{"formula": "orthorhombic FeCoB", "sg": "Ima2", "case": "ε_biax = -1.5% in the (001) plane", "xc": "MACE-MPA-0 (machine-learned potential)", "strain energy Es [meV atom⁻¹]": 6.222, "mean in-plane stress σ∥ (positive = tensile) [GPa]": -7.761}
{"formula": "CaF2-type PtAl2", "case": "ε_biax = -1% in the (001) plane", "xc": "MEAM (force field)", "strain energy Es [meV atom⁻¹]": -11.16, "mean in-plane stress σ∥ (positive = tensile) [GPa]": 9.219}
{"formula": "orthorhombic Fe3Ni5", "sg": "Pmm2", "case": "ε_biax = +0.5% in the (001) plane", "xc": "MEAM (force field)", "strain energy Es [meV atom⁻¹]": 0.515, "mean in-plane stress σ∥ (positive = tensile) [GPa]": 1.449}
{"formula": "trigonal ordered In0.75Ga0.25Te0.5S0.5", "sg": "P3m1", "case": "+1.5% (0001) biaxial strain, out-of-plane dimension fixed", "xc": "PET-MAD-S 1.6+D3(BJ) (machine-learned potential)", "strain energy Es [meV atom⁻¹]": 3.648, "mean in-plane stress σ∥ (positive = tensile) [GPa]": 1.285}
{"formula": "orthorhombic K2SnO3", "sg": "Pnma", "case": "+4.5% (100) biaxial strain, out-of-plane dimension fixed", "xc": "DFT-PBEsol", "strain energy Es [meV atom⁻¹]": 19.02, "mean in-plane stress σ∥ (positive = tensile) [GPa]": 3.731}
{"formula": "rhombohedral ordered Cd0.6Zn0.4Se", "sg": "R3m", "case": "ε_biax = +1.5% in the (11-20) plane", "xc": "SevenNet-0 (machine-learned potential)", "strain energy Es [meV atom⁻¹]": 2.903, "mean in-plane stress σ∥ (positive = tensile) [GPa]": 1.125}
{"formula": "WCoCuAl", "sg": "P4mm", "case": "+2% uniaxial strain along [100], other dimensions held", "xc": "EAM (force field)", "strain energy Es [meV atom⁻¹]": 3.038, "uniaxial stress (+ tensile, − compressive) [GPa]": 3.444}
{"formula": "β-SnS", "case": "ε_biax = -1.5% in the (100) plane", "xc": "MACE-MPA-0+D3(BJ) (machine-learned potential)", "strain energy Es [meV atom⁻¹]": 1.719, "mean in-plane stress σ∥ (positive = tensile) [GPa]": -0.818}